DFT results

* all-amorphous HfO2-on-InGa3Zn2O8 stack, model's only O atom bonded to two Ga and two Hf in the amorphous HfO2 in a stack: PBEsol on HSE06 geometries (remark: atoms' shifts narrowly missed their lab check; one small model of the interface) initial-state contribution to the O 1s binding-energy shift, measured from the mean line inside amorphous HfO2 0.48 eV
* splitting of surface-bound SiH2F into surface-bound SiHF and one hydrogen adatom on the nickel/silicon-terminated (010) face of NiSi (b the shortest axis, c the longest): harmonic transition-state theory on rev-vdW-DF2 (remark: this method missed its lab check on barriers; a bond is so stretched that an adsorbate may be little more than its pieces; the saddle has no imaginary mode on a rigid slab; the barrier may be too low, as DFT didn't follow the whole path) log10 of the forward rate constant in s⁻¹ at 200 °C 10.7, log10 of the forward rate constant in s⁻¹ at 300 °C 11.1, log10 of the forward rate constant in s⁻¹ at 400 °C 11.3
* reaction SiBr2I2* → SiBr2I* + I* on Si-terminated ZrSi2(021) (axes c < a < b): harmonic transition-state theory on rev-vdW-DF2 (remark: this method missed its lab check on barriers) log10 of the forward rate constant in s⁻¹ at 200 °C 12.4, log10 of the forward rate constant in s⁻¹ at 300 °C 12.4, log10 of the forward rate constant in s⁻¹ at 400 °C 12.4, common logarithm of the rate constant of the back reaction in s⁻¹ per site, at 300 °C and unit coverages -3.5, reactive sticking coefficient at 300 °C (log10) 0.0
* a-InGaZnO (In:Ga:Zn = 2:1:1), In atom (neighbours O at 2.06, 2.08, 2.12, 2.12 and 2.39 Å; nearest metal In at 3.10 Å; 2.15 Å from the defect) at an O vacancy (charge +2; the missing O was bonded to 3 In and 1 Ga; nearest metals In at 2.2 Å, In at 2.3 Å, Ga at 2.4 Å, In at 2.5 Å and In at 3.3 Å): r2SCAN meta-GGA (remark: such values missed their lab check, which had only other elements; a learned potential made the glass; the sign means little, as η is near 1) ¹¹⁵In NMR quadrupolar coupling parameter C_Q 206 MHz, asymmetry parameter of the nuclear quadrupole interaction 0.97
* tetragonal HfSiO4 [No. 141], pair made of an Y-on-Hf substitution and a La-on-Hf substitution, lowest formation energy configuration for each q: HSE06 hybrid DFT (remark: the supercell may bias an open shell's anisotropy; not checked against measurements) formation energy change ΔE_form at the VBM for defect charge +1 and a -1.5% hydrostatic change in cell volume 595 meV, formation energy change ΔE_form at the VBM for defect charge +1 and a +1.5% hydrostatic change in cell volume -588 meV, change in defect formation energy at -2% biaxial strain in the (001) plane for charge state +1, with the Fermi level at the VBM 964 meV, change in defect formation energy at +2% biaxial strain in the (001) plane for charge state +1, with the Fermi level at the VBM -876 meV, E_form(ε = -1%) − E_form(ε = 0), uniaxial σ ∥ [100], q = +1, EF = EV, lowest-energy orientation 200 meV, E_form(ε = +1%) − E_form(ε = 0), uniaxial σ ∥ [100], q = +1, EF = EV, lowest-energy orientation -242 meV
* a-GaZnO (Ga:Zn = 1:2), Zn atom (bonded to 5 O; to 4 O without the defect; 3.59 Å from the defect) at interstitial H (charge -1; as H on metal; nearest metals Ga at 1.6 Å, Zn at 1.7 Å, Zn at 2.8 Å, Ga at 3.1 Å and Zn at 3.4 Å): r2SCAN meta-GGA (remark: such values missed their lab check; a learned potential made the glass; usually not the lowest form at this charge; includes a lasting rearrangement of the glass; the sign means little, as η is near 1) QCC C_Q for Zn-67 -21.2 MHz, asymmetry parameter of the nuclear quadrupole interaction 0.92
* a-GaZnO (Ga:Zn = 1:1), O atom (bonded to 1 Ga and 2 Zn; to 1 Ga and 3 Zn without the defect; 3.07 Å from the defect) at an O vacancy (charge +2; the missing O was bonded to 1 Ga and 3 Zn; nearest metals Ga at 2.2 Å, Zn at 2.7 Å, Zn at 2.8 Å, Zn at 2.8 Å and Zn at 3.1 Å): r2SCAN meta-GGA (remark: such values missed their lab check; a learned potential made the glass; includes a lasting rearrangement of the glass) ¹⁷O NMR quadrupolar coupling parameter C_Q 4.11 MHz, asymmetry parameter of the nuclear quadrupole interaction 0.41
* Si4O5N2/Si(001), Si atom (bonded to 4 Si at 2.37 to 2.43 Å; 2.9 Å from the defect's centre; 2.1 Å into the Si from the interface) at interstitial H (charge -1; 1.0 Å into the Si from the interface) in a stack: HSE06 ΔSCF (remark: atoms' shifts narrowly missed their lab check; one small model of the interface; a bond of the stack has broken; the frozen core made Si's shifts 12% too large in test molecules) Si 2p binding energy shift with respect to the same atom without the defect -0.50 eV